Formula, Case, Method, Remark, Result
low-cristobalite SiO2(101) with 4.9 single silanol groups per square nanometre, "reaction O-H* + SiMe2(NMe2)2 → O-SiMe2(NMe2)* + HNMe2 (first ligand exchange), 1.63 nm² cell", ωB97M-V//r2SCAN+rVV10, r2SCAN+rVV10 missed its lab check on barriers; a higher saddle may lie on the way; the by-product is still bonded, activation energy of the reverse reaction starting from the adsorbed products 0.00 eV
gaseous PtI3, name: platinum triiodide, ωB97X-D3(BJ), -, "vibrational wavenumber in the harmonic approximation (mode 2 out of 6, lowest first) 32 cm^-1; vibrational wavenumber in the harmonic approximation (mode 3 out of 6, lowest first) 54 cm^-1; vibrational wavenumber in the harmonic approximation (mode 4 out of 6, lowest first) 190 cm^-1; vibrational wavenumber in the harmonic approximation (mode 5 out of 6, lowest first) 227 cm^-1; vibrational wavenumber in the harmonic approximation (mode 6 out of 6, lowest first) 251 cm^-1"
"Al2O3 (amorphous, bare surface)", "surface O atom (bonded to 3 Al; 3.2 Å below the adsorbate-free surface's top heavy atom) beside reacted H2O (split into OH (on Al) and H (on O)), coverage 0.90 per nm²", PBEsol ΔSCF on r2SCAN+rVV10 geometries, "one small patch, and a learned potential made the glass; other products may be lower", binding energy E_b of the oxygen 1s level with respect to the vacuum level of the surface without adsorbates (calibrated to one measured line) 537.08 eV; O 1s CLS relative to the substrate component 0.19 eV
substitutional defect N_S in an unsupported 2H-WS2 sheet one monolayer thick, -, r2SCAN+rVV10+SOC, such values missed their lab check, (1+/0) level relative to the valence band maximum -0.35 eV; (1+/0) level's depth below the conduction band minimum 2.07 eV; (+1/0) charge transition level relative to the vacuum level -6.08 eV; (0/1-) level relative to the valence band maximum 0.67 eV; (0/1-) level's depth below the conduction band minimum 1.04 eV; (0/-1) charge transition level relative to the vacuum level -5.05 eV